Simulation summary

Formula & Space group & System & Method & Remark & Result \\
\hline
CdO & #59 & neutral Va_Cd (site 2 of 2), 24-atom supercell & optB88-vdW & - & total spin magnetic moment of the cell 2 μ_B; maximum local spin moment 0.392 μ_B \\
ScIn3S6 & #11 & - & r2SCAN+D3(BJ)-ATM & - & hole effective mass (harmonic mean over directions) 1.147 m_e \\
PtNiZn3 & C2/c & (001) surface, 4.3 Å film & r2SCAN meta-GGA & doubtful & density of states within about 0.2 eV of the Fermi energy 0.469 states/eV per atom \\
(110)-oriented InAlS2 surface & #12 & 15.2 Å thick film & GGA-PBEsol & - & IP 5.05 eV \\
(010)-oriented Mn2Rh3Ge surface & #65 & 12.8 Å thick film & r2SCAN meta-GGA & - & work function Φ 4.60 eV \\
orthorhombic perovskite CaTiO3 & - & As_O (5-fold site), substitution level 1/24 & BEEF-vdW & - & total spin magnetic moment of the cell 1 μ_B; maximum local spin moment 0.336 μ_B \\
SrPdGa2 & R-3m & (11-20) surface, 4.3 Å film & PET-MAD-S 1.6 (machine-learned potential) & - & surface energy 1.00 J/m^2 \\
CsFeS2O8 & #147 & - & DD-RSH-CAM & not the ground state & calculated largest gap near EF 6.912 eV; calculated E_gap (HOMO-LUMO) 6.912 eV; maximum local spin moment 4.532 μ_B \\